Computed values

* Ag2AuGe (space group F-43m): r²SCAN number of 4d electrons per silver atom in filled states 9.8, occupied Ag 4d band center relative to the Fermi level -4.95 eV, number of 5d electrons per gold atom in filled states 9.7, occupied Au 5d band center relative to the Fermi level -4.72 eV, number of 4s electrons per germanium atom in filled states 1.8, occupied Ge 4s band center relative to the Fermi level -8.12 eV
* Rb₂KTlF₆ (space group C2/m): r²SCAN E_form -2.7 eV per atom